compound; symmetry; theory; remark; TiRh3–TiZn3 mixing energy (Pm-3m endmembers as reference) [meV/atom]
TiZnRh2; P4/mmm, tetragonal; GGA-PBEsol; doubtful: the cell and its end members may not have kept one structure; -243.2